Compound; Space group; Case; Method; Result
Ba4Ag2N; P21/m; -; DFT-HSE06; density of states within about 0.4 eV of the Fermi level 0.563 states/eV per atom
Fe3CoPt4(110); P4/mmm; 5.7 Å film; DFT-HSE06; computed band gap 0.00 eV